Simulation summary

We ran B3LYP-D4/C-PCM on IM2 in aqueous H3PO4/H3O⁺ cleavage of the Si–N bond of the silicon nitride model cluster Si(NH2)2(OH)–N(SiH3)2 (3 further explicit waters, etchant at 1 mol/L, its parts already together, associative path; at this point: adduct) and found that its Si-N bond distance (bond to the leaving group) is 1.739 angstrom. When the reaction Sc(Me-amd)3* + H* → Sc(Me-amd)2* + HMe-amd* on Al/Sc-terminated Al3Sc(111) precovered with 6.9 H per nm² (2.03 nm² cell, HMe-amd: N,N'-dimethylacetamidine, Me-amd: N,N'-dimethylacetamidinate) is calculated with optB88-vdW//rev-vdW-DF2 (remark: the same calculation in rev-vdW-DF2 missed its lab check on clean surfaces' barriers; the search may have missed a lower arrangement of the layer; the barrier may be too low, as DFT didn't follow the whole path; a lower path may have been missed; only an estimate, as no saddle converged), the activation barrier from reactants adsorbed at infinite separation is 1.34 eV. We ran r2SCAN+rVV10 on the etch step H(g) → H (on the site's neighbour Si), with the surface's Si-Si parted (the first reaction of H• near the Si-Si back bond of (*Si)2(*SiH)SiH; biaxially strained by +2%) on Si(100)-(2×1), with one H on each dimer atom (1.23 nm² cell) (remark: its k-points omit Γ, so the gap may be too wide) and found that its calculated Eg of the thin slab before reaction, surface states included is 1.65 eV and its calculated energy gap Eg of the thin slab with its surface states after reaction, before product desorption is 0.87 eV. We ran RPBE on rescaled r2SCAN geometries on an unsupported 0.61-nm-thick nanosheet with (001) faces, made of orthorhombic PdSi (#62) (8-atomic-layer slab, Si-terminated on both sides, unrelaxed spacing of 0.73 Å to the subsurface Pd layer) and found that its g(EF), electronic density of states per atom at the Fermi level is 0.530 states/(eV atom). We ran r2SCAN+rVV10//rev-vdW-DF2 on the reaction RhCl(CO)2* → Rh(CO)2* + Cl* on Si-terminated MnP-type RhSi(011) (axes b < a < c) precovered with 7.6 CH3 per nm² (A = 1.58 nm²) (remark: the same calculation in rev-vdW-DF2 missed its lab check on clean surfaces' barriers; the surface itself rearranges; the layer rearranges into a higher form than its reference, and a lower one may exist; the barrier may be too high, as the path starts above the reactants' lowest state; the search may have missed a lower arrangement of the layer) and found that its ETS − EIS, with the adsorbed reactant as initial state is 0.58 eV. We ran ωB97M-V/SMD//B3LYP-D4 on aqueous HF plus HCl cleavage of the Si-O bond at Si(OH)2-O in the strained SiO2 ring model Si(OH)2O(SiH2O)2 (3 more waters included explicitly, 1 mol dm⁻³ etchant with its components already associated, proceeds associatively) (remark: this method missed its lab check; the vibrations don't confirm a saddle) and found that its second-step (H transfer) transition-state electronic energy relative to the reactants at infinite separation is -28.2 kJ/mol. We ran r2SCAN+rVV10 + SOC on P_W in free-standing monolayer 2H-WSe2 (remark: such values missed their lab check) and found that its (+/0) defect level above the top of the valence band is -0.16 eV, its (+/0) defect level below the bottom of the conduction band is 1.57 eV, its (+1/0) charge transition level relative to the vacuum level is -5.25 eV, its (0/−) defect level above the top of the valence band is 0.68 eV, its (0/−) defect level below the bottom of the conduction band is 0.73 eV and its (0/-1) charge transition level relative to the vacuum level is -4.41 eV. We ran GGA-PBEsol on h-BN-like Al0.75Sc0.25N with 6.25% Si and 2.08% compensating vacancies on the cation sublattice, constrained to be planar (in-plane lattice fixed to that of wurtzite (0001) at +2% biaxial strain, one Al32Sc12Si3N48 special quasirandom structure) (remark: not checked against measurements) and found that its total energy relative to the wurtzite-structure film is 133.5 meV per formula unit.